First-principles data

MoNb4Ta3 in Im-3m by PET-OMat-S (machine-learned potential) → ΔE_mix vs. Im-3m Ta3Mo5 and Im-3m Ta3Nb5 15.06 meV per atom, Poisson's ratio (Hill) 0.449, v_L (polycrystal) 4.242 km/s, polycrystalline transverse sound velocity 1.286 km/s, θ_D from the mean sound velocity 166.7 K
Mo2Nb3Ta3 in R-3m by LDA (remark: doubtful: it includes the strain energy of another functional's geometry) → ΔE_mix vs. Im-3m Ta3Mo5 and Im-3m Ta3Nb5 11.26 meV per atom